Computed values

At the DFT (r2SCAN) level, a Sn-for-In substitution next to an In vacancy defect (SnIn–VIn) in indium gallium zinc oxide (space group #10) (-2 charge state, on one indium site having 6 bonds to oxygen of 2.15–2.21 Å and another having 6 such bonds of 2.17–2.23 Å, gallium and zinc arranged in rows) (remark: such values missed their lab check) shows an initial-state O 1s binding-energy shift from the perfect crystal (one atom 1.5 Å from the defect's centre) of -1.11 eV, an initial-state O 1s binding-energy shift from the perfect crystal (one atom 1.6 Å from the defect's centre) of -0.95 eV, an initial-state O 1s binding-energy shift from the perfect crystal (mean over 2 atoms 2.7 Å from the defect's centre) of -0.23 eV, an initial-state O 1s binding-energy shift from the perfect crystal (one atom 2.9 Å from the defect's centre) of -1.41 eV, an initial-state O 1s binding-energy shift from the perfect crystal (one atom 3.0 Å from the defect's centre) of -1.42 eV and an initial-state O 1s binding-energy shift from the perfect crystal (one atom 3.5 Å from the defect's centre) of -0.15 eV. According to r²SCAN+rVV10, the reaction OH* + PhPO3H2 → C6H6O3P* + H2O (with further changes of bonds; PhPO3H2 = phenylphosphonic acid) on amorphous HfO$_{2}$ with 6.7×10¹⁴ OH/cm² (1.19 nm² of surface per supercell) (remark: this method missed its lab check on barriers; one patch of a glass that a learned potential made) has an activation barrier (from the adsorbed state) of 0.10 eV and a transition-state energy (relative to the separated reactants) of -2.02 eV. According to rev-vdW-DF2, the reaction CH2CCH* → CHCCH* + H* on Ru(10-11) (remark: not checked against measurements) has a reaction energy (each species adsorbed separately) of -0.41 eV. According to PBEsol on r²SCAN geometries, Au migration by the vacancy mechanism in TiSi2 (space group Fddd) (on Si's site, paired with a vacancy of Si, axes a < b < c) (remark: the same calculation in r2SCAN missed its lab check) has an activation energy of diffusion at a fixed vacancy concentration of 0.45 eV. At the a collision-limit estimate on ωB97M(2)//PBE0-D3(BJ) level, the gas-phase reaction GaCl2(NEt2) → GaCl(NEt2) + Cl (remark: not checked against measurements) shows a log10 of an upper bound on the high-pressure rate constant in s⁻¹ (200 °C) of -29.4, a log10 of an upper bound on the high-pressure rate constant in s⁻¹ (300 °C) of -21.3 and a log10 of an upper bound on the high-pressure rate constant in s⁻¹ (400 °C) of -15.5. According to ωB97M-V//r²SCAN+rVV10, the etch step (*Si)GeHF2 + H2O(g) → *SiH + GeHF2(OH)(g) (H2O breaking the last Ge-Si back bond) on Si(111) with one H on each top Si atom (periodic surface cell, 1.15 nm² in area) (remark: not checked against measurements) has an adsorption energy before reaction (negative if bound) of -0.29 eV, a reaction energy (from the separated reactants to the separated products) of 0.13 eV, a reaction energy (from the separated reactants to the adsorbed products, before desorption) of -0.09 eV and a desorption energy of the gaseous product of 0.22 eV. According to rev-vdW-DF2 with HSE06 band edges, a P-for-Sb substitution (PSb) in antimonselite (diantimony triselenide) (at the 4c position, 6 × Se at ⟨d⟩ = 2.95 Å, Δμ = 0 for every species exchanged, relative to its elemental phase) (remark: not checked against measurements) has a formation energy with Fermi level in mid gap of 0.78 eV and a most stable charge with Fermi level in mid gap of 0.00 e. At the RPBE//r²SCAN+rVV10 level, the reaction O-H* + O-BCl2* → (O)2BCl* + HCl (later ligand exchange; following O-H* + BCl3 → O-BCl2* + HCl; the grafted B is bonded to one O of the surface) on alpha-cristobalite SiO$_{2}$ (101) surface, single silanol coverage 4.9 /nm² (slab model with a 1.63 nm² lateral cell) (remark: r2SCAN+rVV10 missed its lab check on barriers) shows an activation barrier of 1.11 eV and a reverse barrier (from the adsorbed products) of 0.91 eV. At the transition-state theory on r²SCAN+rVV10 level, the reaction Hf(NMe2)4 → Hf(NMe2)3* + NMe2* (Hf(NMe2)4 = tetrakis(dimethylamido)hafnium) at a full inhibitor layer of ethanol (bound by EtOH → C2H5O* + ½ H2; 5.4 per nm²), less one molecule per cell, on bare (0001) face of cobalt (1.47 nm² supercell, gas pressure 10 Pa) (remark: not checked against measurements; an unconfirmed saddle; the reference layer relaxed to a lower form; with estimated vibrations) shows a log10 of the prefactor of the reaction from the adsorbed state in s⁻¹ (250 °C) of 9.9 and a log10 of the rate constant of the reaction from the adsorbed state in s⁻¹ (250 °C) of -10.8. At the ωB97M-V/SMD//B3LYP-D4 level, the third transition state in the aqueous cleavage of the Ge-O bond of Ge(OH)3-OGe(OH)3 (a cluster model of GeO2) by HF2⁻ with NH4⁺ (3 further explicit waters, etchant at 1 mol/L, its parts already together, associative path; at this point: Ge-O breaks) shows a Ge-O Wiberg bond order (bond to the leaving group) of 0.09, an intrinsic atomic orbital charge on the central Ge of 1.83 e and an intrinsic atomic orbital charge on the leaving O of -0.85 e. At the r²SCAN+rVV10 level, the reaction O-H* + Ru(tmm)(CO)3 → O-Ru(CO)3(tmm·H)* (Ru(tmm)(CO)3 = tricarbonyl(trimethylenemethane)ruthenium) at a full inhibitor layer of acetic acid (bound by AcOH + OH* → C2H3O2* + H2O; 4.1 per nm²), less one molecule per cell, on amorphous TiO$_{2}$ with 4.1×10¹⁴ OH/cm² (1.46 nm² of surface per supercell) (remark: one patch of a glass that a learned potential made) shows a reacting H-C distance at the transition state of 1.88 Å, a reacting Ru-O distance at the transition state of 2.69 Å, a reacting O-H distance at the transition state of 0.99 Å and a reacting Ru-C distance at the transition state of 3.08 Å. According to ωB97M-V//ωB97X-D3(BJ), the gas-phase DEA channel WF$_{4}$(OH) + e⁻ → WF$_{4}$ + OH⁻ (remark: not checked against measurements) has a thermochemical threshold energy at 0 K of 2.19 eV.